First-principles data

PBE+D3(BJ) predicts that ordered WReS2Te0.5Se1.5 in Pm, No. 6 has an electronic density of states near the Fermi level (within about 0.4 eV) of 0.393 states/eV per atom.
r2SCAN gives Zn-site Al (next to 4 Se) in ordered Mg0.5Zn0.5S0.25Se0.75 in P3m1, No. 156 (25% Al) (remark: doubtful) a total magnetization of the cell of 0.343 μB and a largest atomic spin magnetic moment of 0.075 μB.
PBEsol predicts that a slab cut parallel to the (001) plane of titanium monosilicide (TiSi) (about 10 Å thick, with Pt for the outermost Si) has a magnetization M of 0.00 Bohr magnetons per atom.
PBEsol gives the tin lead chromium oxide SnPbCr2O8 in Immm, No. 71 an electronic density of states near the Fermi level (within about 0.4 eV) of 0.341 states/eV per atom, a spin polarisation near the Fermi level of 99.55 %, a largest atomic spin magnetic moment of 2.025 μB and an energy of mixing ΔE_mix (reference states: PbCrO4 and SnCrO4, both in space group Cmmm) of 5.394 meV atom⁻¹.